Simulation summary

Task: estimate the ωB97M-V/SMD//B3LYP-D4 result for the 1st TS of Si-O scission in SiO2 wet etching (etchant HF, water solvent, cluster model Si(OSiH3)(OH)2-OSiH3) (4 further explicit waters, etchant at 1 mol/L, associative path; at this point: Si-F forms).
Answer: Si-O WBO (bond to leaving group) 0.72, IAO partial charge of the central Si 1.91 e, IAO partial charge of the leaving oxygen atom -1.01 e and Si-F Wiberg bond order (forming bond) 0.19

Task: estimate the TASK on r2SCAN geometries result for GaAs (F-43m) with Se on 3.12% of the As sites (6.9×10²⁰ cm⁻³) (periodic array of neutral dopants, at the undoped r2SCAN lattice, no spin-orbit coupling) (remark: the same calculation in HSE06 missed its lab check; the sampled k-points may miss some valleys).
Answer: EF relative to the VB edge 2.174 eV, doping-induced increase in optical bandgap 0.695 eV, optical effective mass of electrons m*_opt 0.216 mₑ and unscreened plasma energy ħω_p 2.10 eV

Q: What does HSE06 on r2SCAN geometries give for a Zn atom (bonded to 4 O; 3.24 Å from the defect) at an O vacancy holding one H (charge -1; as H on metal; the missing O was bonded to 1 Ga and 3 Zn; nearest metals Ga at 1.7 Å, Zn at 2.0 Å, Zn at 2.5 Å, Zn at 2.6 Å and Zn at 3.3 Å) in amorphous oxide with a metal composition of In:Ga:Zn = 1:1:4 (remark: such values missed their lab check; a learned potential made the glass; it may ionize in a larger cell; metals trap two of the electrons, and in HSE06 such forms are almost never as stable as charge +1; includes a lasting rearrangement of the glass)?
A: The ⁶⁷Zn NMR quadrupolar coupling parameter C_Q is -21.0 MHz.

Q: What does TASK on r2SCAN geometries give for β-Ga2O3 (C2/m) with Si on 2.5% of the Ga sites (9.5×10²⁰ cm⁻³) (periodic array of neutral dopants, site beside 4 O, at the undoped r2SCAN lattice, no spin-orbit coupling) (remark: the same calculation in HSE06 missed its lab check)?
A: The BM shift (undoped host, RBA, same electron density n) is 0.982 eV, the electron optical mass (pristine host, rigid-band model, same carrier concentration) is 0.438 mₑ and the unscreened intraband plasma energy ħω_p of the dopant-free host with the Fermi level rigidly shifted to the same electron density is 1.73 eV.

Q: What does r2SCAN+rVV10 give for bis(ethylcyclopentadienyl)ruthenium adsorbed on a full inhibitor layer of aniline (bound by aniline → C6H6N* + ½ H2; 2.0 per nm²), less one molecule per cell, on bare W(110) slab (1.48 nm² cell) (remark: not checked against measurements)?
A: The adsorption energy for molecular (undissociated) adsorption, negative if favorable is -3.36 eV.

Q: What does DFT-r2SCAN give for an O atom (bonded to 4 Ga; 2.86 Å from the defect) at an O vacancy (charge +2; the missing O was bonded to 1 In and 2 Ga; nearest metals Ga at 2.1 Å, Ga at 2.3 Å, Ga at 2.5 Å, In at 2.9 Å and Ga at 2.9 Å) in amorphous In-Ga-Zn oxide (In:Ga:Zn = 1:4:1) (remark: not checked against measurements; a learned potential made the glass; without the cell's charged background, about 0.2 eV higher per unit of positive charge; with the core hole its sign may differ)?
A: The initial-state O 1s core-level shift (CLS) from the mean O binding energy in the defect-free film is 0.75 eV and the change in the atom's initial-state O 1s binding energy on introducing the defect is 0.34 eV.

Q: What does transition-state theory on rev-vdW-DF2//r2SCAN+rVV10 (no better than guessing on published processes) give for the initial uptake of RuO4 after the inhibitor CF3COOH (100 Pa; a full layer wherever it stays) on bare (100)-oriented TiN relative to amorphous Si3N4 with surface group densities of 4.3 nm⁻² for NH2 and 4.3 nm⁻² for NH (precursor at 10 Pa) (remark: this method missed its lab check on sticking probabilities; first steps on ideal surfaces, not a film's selectivity; one patch of a glass that a learned potential made; the slab has a lower form; this approach missed its lab check on selectivity; uptake on Si3N4 is rough; uptake on TiN(100) is rough)?
A: The log₁₀(r(TiN(100))/r(Si3N4)), T = 150 °C is 9.5 and the log₁₀(r(TiN(100))/r(Si3N4)), T = 250 °C is 7.4.

Task: estimate the rev-vdW-DF2 result for 1/2 Nb2Cl10(s) → NbCl5(g) (molecular crystal, space group P21/c, 2 formula units per primitive cell) (remark: this method missed its lab check on differences between like compounds).
Answer: ZPE(gas) − ZPE(crystal) -2.3 kJ mol⁻¹

Task: estimate the ωB97X-D3(BJ) result for gaseous Ta(iPr)F4⁺ (doublet, cation of: tetrafluoro(isopropyl)tantalum).
Answer: Ta–C interatomic distance (central atom to ligand) 2.505 angstrom, Ta–F interatomic distance (central atom to ligand) 1.825 angstrom, smallest ∠(C–Ta–F) 81 degrees, widest angle at tantalum between Ta–C and Ta–F bonds 177 degrees, minimum bond angle θ(F–Ta–F) 97 degrees and maximum bond angle θ(F-Ta-F) 119 degrees

Q: What does r2SCAN+rVV10 give for the reaction C-H* + RuO4 → C-(RuO4·H)* on SiOCH model surface of methylated a-SiO2 (2.8 Si-CH3/nm², 1.4 OH/nm²) (1.45 nm² cell) (remark: one patch of a glass that a learned potential made; the slab may have a lower form)?
A: The q_Bader of the reacting C atom at the transition state is -0.83 e and the q_Bader of the reacting H atom at the transition state is 0.44 e.

Q: What does ωB97M-V/SMD//B3LYP-D4 with no outer waters give for the aqueous conversion of [NbOF2(OH)2(H2O)]⁻ (distorted octahedral, singlet) to [NbOF2(OH)2]⁻ (square pyramidal, singlet) (balanced by liquid water) (remark: not checked against measurements)?
A: The ΔG°(25 °C) is 2.6 kJ mol⁻¹.

Task: estimate the rev-vdW-DF2 result for the reaction Rh(acac)(CO)2* → Rh(acac)(CO)* + CO* on Rh(111) precovered with 23.5 B per nm² (1.57 nm² cell, acac: acetylacetonate) (remark: this method missed its lab check on clean surfaces' barriers; the surface itself rearranges; the layer has a lower arrangement that the search missed; the search may have missed a lower arrangement of the layer; only an estimate, as no saddle converged).
Answer: activation energy (Ea) relative to the adsorbed reactant state 1.02 eV